First-principles data

RPBE on r2SCAN geometries gives Cu interstitial in a-Ta40W35Si25 (initial guess: largest voids, structure relaxed, mean across sites) (remark: the same calculation in r2SCAN missed its lab check; a learned potential made the glass; other atoms move most in some hops; the glass settled further at some sites; single hops understate the barrier to diffusion) a barrier of the easiest single hop of 1.15 eV and a solution energy at the easiest hop's saddle (against bulk Cu) of 1.64 eV.

RPBE on r2SCAN geometries predicts that V interstitial in a-Ta4N5 (initial guess: largest voids, structure relaxed, mean across sites) (remark: the same calculation in r2SCAN missed its lab check; a learned potential made the glass; the electronic state varies in some hops; the glass settled further at some sites; single hops understate the barrier to diffusion) has a barrier of the easiest single hop of 1.01 eV and a solution energy at the easiest hop's saddle (against bulk V) of 1.02 eV.

PBEsol on r2SCAN geometries predicts that Na interstitial in a-W2N (initial guess: largest voids, structure relaxed, mean across sites) (remark: the same calculation in r2SCAN missed its lab check; a learned potential made the glass; other atoms move most in some hops; single hops understate the barrier to diffusion) has a barrier of the easiest single hop of 1.75 eV and a solution energy at the easiest hop's saddle (against bulk Na) of 2.63 eV.

RPBE on r2SCAN geometries gives W interstitial in a-Ta75Si25 (initial guess: largest voids, structure relaxed, mean across sites) (remark: the same calculation in r2SCAN missed its lab check; a learned potential made the glass; single hops understate the barrier to diffusion) a barrier of the easiest single hop of 1.35 eV and a solution energy at the easiest hop's saddle (against bulk W) of 2.73 eV.

PBEsol on r2SCAN geometries predicts that Ga interstitial in a-Ta36Si14N50 (initial guess: largest voids, structure relaxed, mean across sites) (remark: the same calculation in r2SCAN missed its lab check; a learned potential made the glass; the glass settled further at some sites; single hops understate the barrier to diffusion) has a barrier of the easiest single hop of 1.50 eV and a solution energy at the easiest hop's saddle (against bulk Ga) of 2.02 eV.